Simulation summary

When rhombohedral silicon diiodide (R$\bar{3}$) is calculated with r2SCAN+D4, the net magnetic moment μ is 0.0 μB/atom.
We ran r²SCAN on Mn5Fe2Ir9 (I4/mmm) and found that its net magnetic moment μ is 0.1 μB/atom.